interstitial O atom in the vicinity of the a-SiO<sub>2</sub>/a-InGaZnO<sub>4</sub> interface, at a depth of 3.0 Å in amorphous InGaZnO<sub>4</sub> from interface 2, bonded to 1 In + 1 O for q = +1 and to 3 In for q = -2 | HSE06 (remark: one site in one model; this method missed its lab check) | a<sub>iso</sub> (17O, atom with the most spin, q = -1): -59.0 MHz
In vacancy with 3 added H atoms near the amorphous Al<sub>2</sub>O<sub>3</sub>/bixbyite In<sub>2</sub>O<sub>3</sub>(001) interface, at a depth of 3.7 Å from interface 1 in bixbyite In<sub>2</sub>O<sub>3</sub> | HSE06 (remark: one site in one model; this method missed its lab check) | a<sub>iso</sub> (17O, atom with the most spin, q = +1): -48.5 MHz
an O dangling bond (backed by one Hf) near the interface of amorphous HfO2 on monolayer WSe2, 1.3 Å into the amorphous HfO2 from interface 1 | HSE06+D3(BJ) (remark: one site in one model; this method missed its lab check) | a<sub>iso</sub> (17O, atom with the most spin, q = 0): -32.6 MHz
interstitial O atom in the vicinity of the a-Al<sub>2</sub>O<sub>3</sub>/a-InGaZnO<sub>4</sub> interface, within amorphous InGaZnO<sub>4</sub>, 1.5 Å off interface 1, attached to 1 O in charge state q = +2, to 1 Al and 1 Ga in charge state q = -2 | HSE06 (remark: one site in one model; this method missed its lab check) | a<sub>iso</sub> (17O, atom with the most spin, q = +1): -50.5 MHz
interstitial O near the interface of amorphous HfO2 on amorphous InGaZnO4, 1.8 Å into the amorphous HfO2 from interface 1, bonded to 3 Hf at charge +2, bonded to 1 Ga + 2 Hf + 1 In at charge -2 | HSE06 (remark: one site in one model; the defect moves or rebonds away from this site; this method missed its lab check) | a<sub>iso</sub> (17O, atom with the most spin, q = -1): -60.7 MHz
Hf-site Zn near the a-HfO<sub>2</sub>/a-InGaZn<sub>4</sub>O<sub>7</sub> interface, layer: amorphous HfO<sub>2</sub>, distance from interface 1: 1.0 Å, bonded atoms: 5 O | HSE06 (remark: one site in one model; this method missed its lab check) | a<sub>iso</sub> (17O, atom with the most spin, q = -1): -56.7 MHz
undercoordinated O with one Al neighbor near the interface of amorphous Al<sub>2</sub>O<sub>3</sub> on monolayer WSe<sub>2</sub>, 1.0 Å from interface 2 on the amorphous Al<sub>2</sub>O<sub>3</sub> side | HSE06+D3(BJ) (remark: one site in one model; this method missed its lab check) | a<sub>iso</sub> (17O, atom with the most spin, q = 0): -51.8 MHz
an O dangling bond (backed by three Hf) near the interface of amorphous HfO2 on monolayer WS2, 1.5 Å into the amorphous HfO2 from interface 2 | HSE06+D3(BJ) (remark: one site in one model; this method missed its lab check) | a<sub>iso</sub> (17O, atom with the most spin, q = 0): -56.4 MHz
an O vacancy with added S near the interface of amorphous Al2O3 on amorphous InGa3Zn2O8, 0.3 Å into the amorphous InGa3Zn2O8 from interface 1 | HSE06 (remark: one site in one model; this method missed its lab check) | a<sub>iso</sub> (17O, atom with the most spin, q = +1): -68.9 MHz
onefold-coordinated O dangling bond (one Si neighbour) near the interface of SiO<sub>2</sub> on Si(001), model 2, 3.8 Å from interface 2 on the amorphous SiO<sub>2</sub> side | HSE06 (remark: one site in one model; this method missed its lab check) | a<sub>iso</sub> (17O, atom with the most spin, q = 0): -36.8 MHz
V_O–2H complex near the interface of a-Al<sub>2</sub>O<sub>3</sub> on a-InGaZn<sub>4</sub>O<sub>7</sub>, 0.7 Å from interface 1 on the amorphous Al<sub>2</sub>O<sub>3</sub> side | HSE06 (remark: one site in one model; this method missed its lab check) | a<sub>iso</sub> (17O, atom with the most spin, q = +1): -47.9 MHz
near-interface Al_In plus H in an a-HfO<sub>2</sub>/a-In<sub>3</sub>GaZn<sub>2</sub>O<sub>8</sub> stack, 1.5 Å from interface 1 on the amorphous In<sub>3</sub>GaZn<sub>2</sub>O<sub>8</sub> side | HSE06 (remark: one site in one model; this method missed its lab check) | a<sub>iso</sub> (17O, atom with the most spin, q = 0): -101.7 MHz
an O dangling bond (backed by one Ge) near the interface of GeO2 on Ge(001) (model 2), 4.3 Å into the amorphous GeO2 from interface 2 | HSE06 (remark: one site in one model; this method missed its lab check) | a<sub>iso</sub> (17O, atom with the most spin, q = 0): -40.7 MHz
O dangling bond (backed by one Si) near the interface of SiO2 on Si0.75Ge0.25(110) strained to Si, 5.8 Å from interface 1 on the amorphous SiO<sub>2</sub> side | HSE06 (remark: one site in one model; this method missed its lab check) | a<sub>iso</sub> (17O, atom with the most spin, q = 0): -33.8 MHz
Ga vacancy containing 3 extra H near the interface of an amorphous HfO<sub>2</sub> film on amorphous InGa<sub>3</sub>Zn<sub>2</sub>O<sub>8</sub>, 3.0 Å from interface 1 on the amorphous InGa<sub>3</sub>Zn<sub>2</sub>O<sub>8</sub> side | HSE06 (remark: one site in one model; this method missed its lab check) | a<sub>iso</sub> (17O, atom with the most spin, q = +3): -50.2 MHz
In vacancy with added H near the amorphous HfO<sub>2</sub>/amorphous In<sub>2</sub>O<sub>3</sub> interface, 3.0 Å from interface 1 on the amorphous In<sub>2</sub>O<sub>3</sub> side | HSE06 (remark: one site in one model; this method missed its lab check) | a<sub>iso</sub> (17O, atom with the most spin, q = -1): -65.7 MHz
an O vacancy with 2 Al in place of Hf and Zr beside it near the interface of orthorhombic Hf0.5Zr0.5O2(100) on amorphous SiO2, 0.3 Å into the orthorhombic Hf0.5Zr0.5O2 from interface 1 | HSE06 (remark: one site in one model; this method missed its lab check) | a<sub>iso</sub> (17O, atom with the most spin, q = +1): -47.1 MHz
Ga dangling bond (backed by three N) with added Cl near the interface of Al2SiO5 on GaN(0001), depth 0.8 Å in the GaN, Ga-polar (0001) face against Al<sub>2</sub>SiO<sub>5</sub>, interface 1 | HSE06 (remark: one site in one model; this method missed its lab check) | a<sub>iso</sub> (17O, atom with the most spin, q = +1): -80.0 MHz
V_In–2H complex near the interface of a-Al<sub>2</sub>O<sub>3</sub> on a-In<sub>3</sub>GaZn<sub>2</sub>O<sub>8</sub>, 2.3 Å from interface 1 on the amorphous In<sub>3</sub>GaZn<sub>2</sub>O<sub>8</sub> side | HSE06 (remark: one site in one model; this method missed its lab check) | a<sub>iso</sub> (17O, atom with the most spin, q = 0): -41.5 MHz